## 2H-GeC, -2.25% biaxial strain in the (0001) plane
DFT (PBEsol) results
lowest zone-centre optic mode frequency (negative when imaginary): 152.6 cm⁻¹
⟨ε_∞⟩: 7.767
n_avg (long-wavelength limit, mean over directions): 2.787
Δn (n_e − n_o): 0.124

## MgLaZn2In (F222, orthorhombic), F222 order
DFT (r2SCAN) results
remark: doubtful: it includes the strain energy of another functional's geometry
ΔH_f: -0.4 eV/atom

## BiSb3S3Te3 (Imm2, orthorhombic), at 2 GPa
hybrid DFT (HSE06) results
calculated bandgap: 0.0 eV

## Cs4K2SbP (P-6m2, hexagonal)
DFT (PBEsol) results
mean atomic volume: 44 Å³/atom

## CaLi2Ga (Fm-3m)
DFT (PBEsol) results
ΔH_f: -0.2 eV/atom

## ScMoN2 (Pmm2, orthorhombic)
PET-MAD-S 1.6 (machine-learned potential) results
ΔH_f: -1.2 eV/atom

## InB4NP4 (R3m, rhombohedral)
DFT (LDA) results
remark: doubtful: it includes the strain energy of another functional's geometry
ΔH_f: -0.2 eV/atom

## ordered InP0.5Sb0.5 (P-4m2, tetragonal), at 4.5 GPa
HSEsol results
calculated bandgap: 0.0 eV

## Ag3CoCu6Al2 (Cm)
hybrid DFT (HSE06) results
calculated bandgap: 0.0 eV

## RbMgBiCl6 (P312, trigonal)
hybrid DFT (HSE06) results
calculated direct band gap: 5.117 eV
median optical excitation energy: 10.04 eV

## NdAuAl (P-62m, hexagonal), on the lattice of NdCuAl
DFT (PBEsol) results
spin polarization near the Fermi level: 78.13 %
highest spin moment of any atom: 3.022 μB

## SrMnIn3 (Pm-3m), +2% uniaxial strain along [001]
hybrid DFT (HSE06) results
net spin moment: 0.0 μB/atom